Relaxed structures from a DFT study of Ta on Hf's site next to Y on Hf's site in HfZrO4 (Pc)

They can include metastable forms and reference structures, such as a clean host or a free molecule. Learned potentials proposed many of the starting structures, and made any amorphous part.

A periodic cell (Hf22O96TaYZr24, charge -1, net moment 1 μB), relaxed in r2SCAN:
144
Lattice="-5.2808 -10.1022 5.078 -5.2348 5.0511 -10.1561 5.2962 -5.0511 -10.1561" pbc="T T T"
Zr -0.113 -1.189 -17.77
O -1.343 -4.844 -16.486
O -1.383 0.161 -16.482
O -0.687 -2.255 -15.944
Ta 0.248 -3.915 -15.252
Hf -2.4 -6.216 -15.232
Hf -2.411 -1.192 -15.225
O -3.798 -5.239 -13.966
O -1.17 -4.817 -13.962
O -3.811 -0.198 -13.973
O -1.191 0.202 -13.967
O 0.747 -2.856 -13.508
O -4.53 -7.93 -13.406
O -1.905 -7.205 -13.409
O -4.538 -2.885 -13.408
O -1.908 -2.149 -13.395
Zr -2.744 -8.927 -12.68
Zr -5.383 -6.234 -12.697
Zr -0.127 -6.229 -12.695
Zr -2.749 -3.867 -12.69
Zr 2.506 -3.876 -12.689
Zr -0.115 -1.171 -12.7
Zr -2.756 1.182 -12.701
O -1.296 -9.837 -11.455
O -4.072 -10.237 -11.449
O -4.005 -5.243 -11.413
O 1.258 -5.239 -11.421
O -1.376 -4.858 -11.408
O 3.895 -4.852 -11.41
O -3.999 -0.191 -11.42
O -1.37 0.194 -11.42
O -5.958 -7.239 -10.868
O -3.316 -2.863 -10.856
O 1.938 -2.868 -10.856
O -5.938 -2.179 -10.854
O -0.682 -2.192 -10.863
O -3.321 2.188 -10.875
O -3.309 -7.913 -10.847
O -0.67 -7.211 -10.836
Hf 0.196 -8.939 -10.159
Hf 2.836 -6.226 -10.161
Hf -5.058 -3.878 -10.157
Hf -2.42 -1.173 -10.163
Hf -5.061 1.177 -10.166
Y -2.467 -11.306 -10.134
Hf -5.071 -8.92 -10.144
Hf -2.425 -6.226 -10.146
Hf 0.203 -3.88 -10.15
O -3.812 -5.226 -8.89
O 1.454 -5.241 -8.895
O -6.452 -4.854 -8.893
O -1.181 -4.856 -8.883
O 4.084 -4.857 -8.883
O -3.825 -0.199 -8.899
O -6.448 0.193 -8.892
O -1.177 0.18 -8.9
O -3.893 -10.22 -8.827
O -1.152 -9.87 -8.836
O 3.338 -7.217 -8.352
O -4.555 2.184 -8.377
O -4.551 -7.888 -8.338
O 0.722 -7.924 -8.328
O -7.192 -7.213 -8.337
O -1.927 -7.202 -8.318
O -4.557 -2.89 -8.326
O 0.707 -2.896 -8.327
O -7.192 -2.161 -8.328
O -1.925 -2.166 -8.337
O -1.885 -12.28 -8.158
Zr -0.131 -11.28 -7.593
Zr -2.768 -8.917 -7.606
Zr 2.5 -8.916 -7.619
Zr -5.406 -6.221 -7.612
Zr -0.135 -6.239 -7.614
Zr -8.04 -3.866 -7.616
Zr -2.765 -3.868 -7.61
Zr 2.497 -3.875 -7.607
Zr -5.407 -1.189 -7.621
Zr -0.132 -1.182 -7.617
Zr -2.787 1.16 -7.62
O -1.381 0.156 -6.352
O -4.019 -10.298 -6.312
O 1.26 -10.286 -6.329
O -1.387 -9.903 -6.309
O -9.291 -5.236 -6.336
O -4.027 -5.246 -6.333
O 1.234 -5.242 -6.338
O -6.665 -4.862 -6.339
O -1.394 -4.867 -6.332
O -4.014 -0.278 -6.337
O -3.333 -7.911 -5.779
O 1.92 -7.914 -5.781
O -5.97 -7.241 -5.78
O -0.702 -7.238 -5.773
O -8.597 -2.853 -5.786
O -3.324 -2.89 -5.766
O 1.931 -2.868 -5.774
O -5.976 -2.199 -5.787
O -0.704 -2.202 -5.786
O -3.377 2.005 -5.807
O -0.671 -12.261 -5.707
Hf 0.198 -13.973 -5.063
Hf -2.441 -11.282 -5.074
Hf -5.071 -8.926 -5.072
Hf 0.188 -8.931 -5.074
Hf -7.713 -6.228 -5.075
Hf -2.446 -6.224 -5.074
Hf -5.081 -3.881 -5.075
Hf 0.186 -3.885 -5.08
Hf -2.443 -1.183 -5.088
O -3.827 -10.3 -3.801
O -1.199 -9.907 -3.798
O -9.092 -5.238 -3.816
O -3.831 -5.238 -3.81
O -6.47 -4.871 -3.832
O -1.202 -4.856 -3.81
O -3.865 -0.193 -3.834
O -1.21 0.196 -3.82
O -4.552 -7.937 -3.269
O -4.578 -2.887 -3.253
O 0.686 -2.889 -3.255
O -1.947 -12.266 -3.237
O -7.213 -7.22 -3.246
O -1.933 -7.211 -3.25
O -1.948 -2.153 -3.25
Zr -2.778 -8.921 -2.534
Zr -5.419 -6.233 -2.532
Zr -0.149 -6.231 -2.538
Zr -2.786 -3.868 -2.535
Zr -0.152 -1.176 -2.539
O -4.029 -10.302 -1.257
O -1.395 -9.911 -1.255
O -4.009 -5.258 -1.254
O -1.397 -4.857 -1.26
O -5.921 -7.296 -0.774
O -3.312 -7.937 -0.692
O -3.352 -2.861 -0.712
O -0.722 -2.187 -0.718
Hf -2.457 -11.275 -0.002
Hf -5.084 -8.934 -0.008
Hf -2.458 -6.224 -0.002
O -3.846 -10.305 1.272
O -3.838 -5.237 1.266
O -4.578 -7.935 1.813
